Calculated properties

1. AuSbF6 (P-1): r²SCAN conduction-band density-of-states effective mass 0.86 m0, N_c at room temperature 2e+19 cm⁻³, energy separation between the two lowest conduction bands 3.27 eV, effective mass (holes) 6.8 m0, hole DOS effective mass 8.2 m0, VB effective density of states at room temperature 5.9e+20 cm⁻³
2. Ba3Co2Sn7 (Cmmm): r²SCAN DOS at E_F 0.59 per eV per atom
3. monoclinic La2HgS4 (C2/m, no. 12): r2SCAN+rVV10 average QTAIM atomic volume of La 21.2 Å3, average QTAIM atomic volume of Hg 29.8 Å3, average QTAIM atomic volume of S 30.3 Å3
4. hexagonal Ba2Ag12In7 (P-6, no. 174): r²SCAN mean Bader charge on barium atoms 1.29 e, mean Bader charge on silver atoms -0.32 e, mean Bader charge on indium atoms 0.18 e
5. tetragonal Sc2Co5AlB2 (P4/mbm, no. 127): r²SCAN Sc 3d orbital occupancy per atom 2.0, occupied Sc 3d band center relative to the Fermi level -2.39 eV, Co 3d orbital occupancy per atom 7.9, occupied Co 3d band center relative to the Fermi level -1.94 eV, Al 3p orbital occupancy per atom 2.5, occupied Al 3p band center relative to the Fermi level -3.28 eV
6. tetragonal GeSe (I4/m, no. 87): r2SCAN+rVV10 conduction-band density-of-states effective mass 0.37 m0, N_c at room temperature 5.6e+18 cm⁻³, energy separation between the two lowest conduction bands 0.77 eV, effective mass (holes) 0.92 m0, hole DOS effective mass 5.3 m0, VB effective density of states at room temperature 3.1e+20 cm⁻³
7. tetragonal GdPt2Ge2 (P4/nmm, no. 129): r²SCAN plasma energy ħω_p 3.95 eV, r.m.s. Fermi speed 4.69 ×10⁵ m/s, ρ·λ 16.0 ×10⁻¹⁶ Ω m², ω_p,min 2.78 eV, largest principal plasma frequency 4.42 eV, best-axis ρλ 13.1 ×10⁻¹⁶ Ω m²
8. tetragonal PrFeSi (P4/nmm, no. 129): r²SCAN net magnetic moment excluding 4f moments 0.00 μB per formula unit
9. monoclinic RbAcTiO4 (P2_1/m, no. 11): r²SCAN b-axis hole effective mass 4.0 m0, hole mass along the a-axis 6.6 m0
10. triclinic C10H10BrNS (P-1, no. 2): r2SCAN+rVV10 K/G 2.67, longitudinal elastic wave velocity (v_l) 3.27 km/s, S-wave velocity V_S 1.63 km/s, average sound speed v_avg 1.83 km/s, Debye temperature θ_D 248 K, κ_L,min 0.75 W/(m K)
11. rhombohedral PuB2C (R-3m, no. 166): r²SCAN unscreened Drude plasma energy 1.72 eV, smallest principal Drude plasma energy ħω_p 1.36 eV, lowest plasmon frequency 17.75 eV, solar energy absorption of an opaque layer 53 %, daylight transmission at 10 nm thickness 30 %, energy width ΔE of the hyperbolic window 0.00 eV
12. tetragonal Pd3Pt4Sb (I4/mmm, no. 139): r²SCAN distance between the nearest palladium and platinum atoms 2.78 Å, distance between the nearest platinum and antimony atoms 2.80 Å
13. Fe6CoRh (P4/mmm): r²SCAN 400–700 nm absorption cross section per volume of a sphere in water in the small-particle limit 14 μm²/μm³, 700–1350 nm absorption cross section per volume of a sphere in water in the small-particle limit 4.9 μm²/μm³
14. hexagonal Y3Pd2CuAl3 (P-62m, no. 189): r²SCAN volume 19.5 A^3/atom
15. SnVSbO6 (P42nm): r2SCAN+U shifted to the HSE06 gap static index of refraction (electronic only) 2.02, optical permittivity ε_opt 4.10, RI at 589 nm 2.07, Δn (long-wavelength limit) 0.111, birefringence (λ = 589 nm) 0.120, E_onset (direct absorption, α = 1/μm) 2.94 eV
16. Ti7Zn3 (C2/m): r²SCAN plasma energy ħω_p 1.82 eV, r.m.s. Fermi speed 1.72 ×10⁵ m/s, ρ·λ 27.8 ×10⁻¹⁶ Ω m², ω_p,min 1.30 eV, largest principal plasma frequency 2.09 eV, best-axis ρλ 21.4 ×10⁻¹⁶ Ω m²
17. hexagonal CaAlSn (P6_3/mmc, no. 194): r²SCAN average QTAIM atomic volume of Ca 15.2 Å3, average QTAIM atomic volume of Al 17.9 Å3, average QTAIM atomic volume of Sn 44.8 Å3
18. trigonal CsTlTiF6 (P312, no. 149): r²SCAN energy separation between the two highest valence bands 1.28 eV
19. monoclinic Sc3MgCo (P2_1/m, no. 11): r²SCAN saturation magnetic polarisation J_s 0.14 T, spin polarisation P(E_F) 37 %
20. tetragonal BaSrPtO4 (I4mm, no. 107): HSE06 computed direct gap E_g^dir 1.21 eV, computed energy gap including spin-orbit interaction 0.79 eV, computed smallest direct gap including spin–orbit coupling (SOC) 1.35 eV
21. HfNbSb (Pnma): r²SCAN B_0 148 GPa
22. monoclinic H2SO4 (P2_1/c, no. 14): r2SCAN+rVV10 electric field gradient V_zz at S -5.23 ×10²¹ V/m², asymmetry parameter of the electric field gradient at S 0.86, S quadrupolar coupling magnitude 8.77 MHz, highest ν_NQR(S) 4.89 MHz
23. hexagonal Zr6SnO2F22 (P6_3mc, no. 186): r²SCAN volume 11.9 A^3/atom
24. K2Y2PuS6 (C2/m): HSE06 computed E_g 2.05 eV